Computed values

gallium aluminum phosphide (GaAl₂P₃) (space group Cc), (010)-oriented surface, 17.5-Å-thick slab
functional: HSE06@PBE
calculated band gap: 1.9 eV

MoC (molybdenum monocarbide), thin (112̄0)-oriented layer, about 7 Å thick, with silicon in place of the outermost carbon
functional: PBE
mean density of states in a window of roughly ±0.2 eV centred on EF: 0.588 states/eV per atom

Ni-In compound Ni₂In₃ (space group P3̄m1), (0001)-oriented surface, 21.1-Å-thick slab
functional: WC
work function φ: 4.2 eV

Fe-Co-Ni compound Fe₂CoNi (space group P4/mmm), (110)-oriented surface, 8.1-Å-thick slab
functional: PBEsol
mean NN distance: 2.384 Å
slab thickness between the outermost nuclei: 6.319 Å
minimum interatomic distance: 2.363 Å